First-principles data

Formula & System & Method & Remark & Result \\
\hline
Si(111):H (one H per top-layer Si) & reaction Si-H* + AlCl3 → Si-AlCl2* + HCl (ligand exchange on a hydrogen-ended surface), simulation cell of area 1.15 nm² & rev-vdW-DF2//r²SCAN+rVV10 & not checked against measurements & reaction barrier with respect to the adsorbed initial state 1.46 eV; TS energy relative to isolated reactants 0.81 eV; activation barrier for the reverse reaction, starting from the adsorbed products 0.44 eV; maximum rise in energy from any state to a later one on the full reaction and desorption profile 1.49 eV \\
methylated a-SiO$_{2}$ slab modeling SiOCH, bearing 2.8 Si-CH$_{3}$ groups and 1.4 OH groups per nm² & reaction O-H* + HfCp(NMe2)3 → O-Hf(NMe2)3* + CpH (HfCp(NMe2)3 = (cyclopentadienyl)tris(dimethylamido)hafnium), supercell area of 1.45 nm² & HSE06-D3(BJ)//r²SCAN+rVV10 & r2SCAN+rVV10 missed its lab check on barriers; one patch of a glass that a learned potential made; the slab may have a lower form & reaction barrier from the adsorbed state 1.19 eV; E$_{TS}$ relative to the separated reactants 0.11 eV \\
β-Si$_{3}$N$_{4}$(0001) with surface densities of 6.0 NH$_{2}$/nm² and 6.0 NH/nm² & etch step (*N)SiF3 + HF(g) + NH3(g) → *NH + NH3(g) + SiF4(g) (HF breaking the last Si-N back bond, with NH3 as the proton's relay; once the site has reacted with 2 HF; the site also has a dative bond), cell area 1.50 nm² & HSE06-D3(BJ)//r²SCAN+rVV10 & r2SCAN+rVV10 missed its lab check on barriers; the reference surface relaxed to a lower form & energy barrier from the adsorbed state 0.86 eV; transition state energy with respect to the separated reactants -0.38 eV; reverse activation barrier relative to the adsorbed products 1.42 eV; effective activation energy E$_{a}$,eff (largest uphill climb from any state to a later one, desorption included) 1.34 eV \\